Computed values

- tetragonal WSi2 (tungsten disilicide) (space group I4/mmm, tetragonal), vacancy-mediated migration of palladium, occupying the Si lattice site, associated with a missing Si atom: optB86b-vdW on r2SCAN geometries (remark: not checked against measurements; activation energies built on it missed their lab check) in-plane migration barrier, (001) plane 0.45 eV, upper limit on the migration energy for diffusion in all three dimensions 2.11 eV, peak energy of the highest impurity–vacancy exchange step, measured from the most strongly bound impurity–vacancy pair 0.20 eV
- indium gallium oxide (amorphous, 1 In per 2 Ga), O atom (neighbours Ga at 1.88 Å (which has 5 O), In at 2.11 Å (6 O), In at 2.14 Å (6 O), In at 2.43 Å (6 O)), quenched structure 4, no defects: HSE06 ΔSCF on r2SCAN geometries (remark: not checked against measurements; a learned potential made the glass) oxygen 1s core-level binding energy minus its mean value in the film without defects -0.05 eV
- a-Hf2Si2O5N2, reaction Hf-N + H2 → Hf-H + H-N of one molecule with one Hf-N bond, one 2.01 Å bond chosen for a low-energy saddle point, first shell 3 O + 2 N around the attacked Hf and 4 Hf around the leaving N, whose remaining bonds make angles of 96°, 103° and 151° with that bond: transition-state theory on r2SCAN+rVV10 (remark: not checked against measurements; a learned potential made the glass; may be several orders of magnitude too high; the search is unsure in glasses with a metal; the attacked bond doesn't fully break; no tunnelling or back reaction) log10 rate coefficient (s⁻¹, molecule already at the bond, 25 °C) 6.2, log10 of the rate in s⁻¹, normalized per bond, at the equilibrium gas loading for 1 bar and 25 °C -2.5
- Zn_Al near the a-Al2O3/a-InGaZnO4 interface, z = 0.0 Å into a-InGaZnO4 (z = 0 at interface 1), bonding neighbors: 5 O: HISS (remark: one site in one model; shallow levels aren't counted) stable defect charge at EF − EV = 0, with EV that of a-InGaZnO4 1 e, defect charge state with the Fermi level at the conduction band edge of amorphous InGaZnO4 -1 e
- indium zinc oxide (amorphous, 1 In per 3 Zn), O atom (neighbours Zn at 1.97 Å (which has 4 O), In at 2.04 Å (4 O), In at 2.10 Å (6 O); 2.36 Å from the defect) at interstitial H (charge -1; as H on metal; nearest metals Zn at 1.6 Å, Zn at 1.7 Å, Zn at 2.0 Å, Zn at 2.6 Å and Zn at 3.4 Å): r²SCAN (remark: not checked against measurements; a learned potential made the glass; usually not the lowest form at this charge; without the cell's charged background, about 0.2 eV higher per unit of positive charge; with the core hole its sign may differ) initial-state O 1s core-level binding energy shift relative to the O average in the defect-free film -0.50 eV, ΔEB(O 1s, initial state) with respect to the same site in the defect-free cell -0.74 eV
- gas-phase dissociation CoCp(chd)⁺ → Co(chd)⁺ + Cp, chd: 1,3-cyclohexadiene: ωB97M-V//ωB97X-D3(BJ) (remark: not checked against measurements; the double hybrid and the other functionals disagree) D(0 K) 3.48 eV
- cubic PtAl2 (platinum dialuminide) (space group Fm-3m, cubic), C1 (fluorite) structure, balanced biaxial tensile strain in (110), out-of-plane lattice spacing relaxed: r²SCAN ε⊥ at biaxial strain ε∥ = 0.8% -0.9 %, ε⊥ at biaxial strain ε∥ = 2% -2.4 %, ε⊥ at biaxial strain ε∥ = 3% -3.9 %
- OH-terminated amorphous Al2O3 (7.2 OH nm⁻²), C atom (in a molecule with no bond to the surface; bonded to 2 H, C and Ru; one of 2 alike) of intact adsorbed (2,4-dimethylpentadienyl)(ethylcyclopentadienyl)ruthenium, at a coverage of 0.90/nm²: PBEsol ΔSCF on r2SCAN+rVV10 geometries (remark: its lab check passed, but had no case like this; one small patch, and a learned potential made the glass; the surface is metastable, as it has a lower form) C 1s BE (vs. E_vac of the adsorbate-free surface, one-point calibration to experiment) 288.86 eV